{"formula": "AlRu4Ti3(1 0 0) surface", "sg": "I4/mmm", "case": "t_film = 6.4 Å", "xc": "r²SCAN+D3(BJ)-ATM", "DOS near E_F (about ±0.2 eV) [states/eV per atom]": 0.718}
{"formula": "K2ScTe4Y", "sg": "P2/m", "case": "P at the Te position (P_Te) (next to 3 K, 1 Sc and 2 Y), 1/16 substitution", "xc": "HSE06", "calculated largest gap near E_F [eV]": 1.656, "calculated ε(lowest unoccupied) − ε(highest occupied) [eV]": 0.000}